a-HfO₂ slab with 6.7 surface OH per nm², trimethylindium adsorbed on a full inhibitor layer of butanethiol (bound by BuSH + OH* → C4H9S* + H2O; 3.3 per nm²), less one molecule per cell,, simulation cell cross-section 1.19 nm² | r²SCAN+rVV10 (remark: not checked against measurements; one patch of a glass that a learned potential made) | non-dissociative adsorption energy (negative if bound): -1.05 eV